We ran r2SCAN, from the Fermi surface on Nb₂Co₃Si (P6₃/mmc, No. 194) and found that its mean plasma frequency is 2.41 eV.

When TaNb₂B₂ (P4/mbm, No. 127) is calculated with r2SCAN, from the Fermi surface, the mean plasma frequency is 4.61 eV.

When AcPt₃ (P6₃/mmc, No. 194) is calculated with r2SCAN, from the Fermi surface, the mean plasma frequency is 2.87 eV.

We ran r2SCAN, from the Fermi surface on MgNiGa₄ (Cmcm, No. 63) and found that its mean plasma frequency is 5.95 eV.